Calculated properties

Q: What does r2SCAN give for Pt(Si)-S(Si) in Si (overall spin moment 1 μB when the defect charge is +1, 2 μB when it is 0) (remark: the spin is unsure)?
A: The generalised configuration coordinate offset ΔQ between the +1 and 0 charge states is 1.33 amu^½ Å and the largest atomic displacement between the +1 and 0 charge states is 0.09 Å.

Task: estimate the DD-r2SCAN result for a Niᵢ center in monoclinic HfO₂ (overall spin moment 1 μB when the defect charge is -1, 0 μB when it is -2) (remark: one charge is never the lowest (negative U)).
Answer: generalised configuration coordinate offset ΔQ between the -1 and -2 charge states 7.01 amu^½ Å and largest atomic displacement between the -1 and -2 charge states 0.78 Å